nickel tantalate (P321), T/K = 300 by r2SCAN+U → force from third-order IFCs as % of that from second-order IFCs at classical thermal displacements 15, percent of heat-carrying phonon scattering due to four-phonon processes 5, wave-like tunneling share of κ_L in percent 8
ytterbium oxide bromide (P4/nmm), T/K = 300 by r2SCAN+rVV10 → force from third-order IFCs as % of that from second-order IFCs at classical thermal displacements 15, percent of heat-carrying phonon scattering due to four-phonon processes 14, wave-like tunneling share of κ_L in percent 2
iron(III) oxychloride (Pmmn), T/K = 300 by r2SCAN+U+rVV10 → force from third-order IFCs as % of that from second-order IFCs at classical thermal displacements 16, percent of heat-carrying phonon scattering due to four-phonon processes 15, wave-like tunneling share of κ_L in percent 1
Al1 Pt2 Sb1 Zr2 (I-42d), T/K = 300 by DFT-r2SCAN → force from third-order IFCs as % of that from second-order IFCs at classical thermal displacements 13, percent of heat-carrying phonon scattering due to four-phonon processes 3, wave-like tunneling share of κ_L in percent 3